1. In4Se3S (Pm-3m), +3% uniaxial strain along [111], other dimensions held: LDA average DOS within approximately ±0.2 eV of the Fermi level 0.517 states/eV per atom, longitudinal stress in uniaxial tension (+) or compression (−) 2.392 GPa
2. Cu3AgNi2 (Pm), (001)-plane biaxial strain: -1.2%: LDA average DOS within approximately ±0.2 eV of the Fermi level 0.583 states/eV per atom, total energy per atom referenced to zero strain 4.027 meV atom⁻¹, ⟨σ∥⟩ (tension positive) -4.625 GPa
3. ordered Mg0.25Zn0.75S (Pm-3m): PBEsol (remark: doubtful) average DOS within approximately ±0.2 eV of the Fermi level 0.089 states/eV per atom
4. Y2PCl3 (P4/mmm): r2SCAN average DOS within approximately ±0.2 eV of the Fermi level 0.165 states/eV per atom
5. ordered Ta0.5Nb0.5B (R-3m), with the lattice vectors of TaNbC2: PBE average DOS within approximately ±0.2 eV of the Fermi level 0.186 states/eV per atom, average electron speed at the Fermi level 6.428 10⁵ m/s, direction-averaged Drude plasma frequency 4.581 eV, free-carrier plasma energy in the ab plane 4.591 eV, ħω_p,c 4.561 eV, direction-averaged ρλ 17.63 10⁻¹⁶ Ω m²
6. NbTiSr2O6 (P4/mmm), (001)-plane biaxial strain: +0.5%: PBEsol average DOS within approximately ±0.2 eV of the Fermi level 0.198 states/eV per atom, total energy per atom referenced to zero strain 0.699 meV atom⁻¹, ⟨σ∥⟩ (tension positive) 1.999 GPa
7. Co2PBr (P-6m2): PBE (remark: doubtful) average DOS within approximately ±0.2 eV of the Fermi level 0.499 states/eV per atom
8. ReWS2Se2 (P-6m2), (11-20)-plane biaxial strain: -0.8%: LDA average DOS within approximately ±0.2 eV of the Fermi level 0.369 states/eV per atom